crystal	symmetry	method	V/N [Å^3/atom]
Fe2YLuLi2H12	F-43m	DFT (r2SCAN)	7.8
Be8Ni4Co	I-42m	DFT (r2SCAN)	8.9